At the HSE06 hybrid DFT level, AuAg4 (I4/m) (at 2.5 GPa) shows a calculated VBM–CBM gap of 0.00 eV.
At the HSE06 hybrid DFT level, RbKZnO2 (I4mm) shows a calculated VBM–CBM gap of 3.40 eV.
At the PET-OMat-S+D3(BJ) (machine-learned potential) level, Cd3Mg2Se5 (R3m) (+2.4% shear strain between [1-100] and [11-20]) shows an E_strain of 0.852 meV per atom and a σ_shear of 0.406 GPa.
According to rVV10, MnCuSe2 (P-4m2) has an elastic stiffness c12 of 19.36 GPa, an elastic stiffness c13 of 19.13 GPa, an elastic stiffness c33 of 35.58 GPa, an elastic stiffness c44 of 8.49 GPa, a largest single-site spin moment (m_max) of 3.711 μB and a Poisson's ratio from the Hill-averaged bulk and shear moduli of 0.302.